First-principles data

[DFT-LDA] magnesium cadmium oxide Mg₂CdO₃ in P3̄m1, on the lattice of Mg2ZnO3: direction-averaged hole mass m_h (harmonic mean) = 1.411 m0
[r²SCAN+rVV10] Ge₂BiSbTe₅ in R3m (remark: doubtful: the gap is so narrow that the bands may be inverted): direction-averaged hole mass m_h (harmonic mean) = 0.543 m0
[DFT (PBE)] cesium barium bromide Cs₄BaBr₆ in R3̄c (remark: doubtful): direction-averaged hole mass m_h (harmonic mean) = 2.284 m0
[r2SCAN meta-GGA] CSiO₄ in F4̄3m (remark: doubtful): direction-averaged hole mass m_h (harmonic mean) = 1.434 m0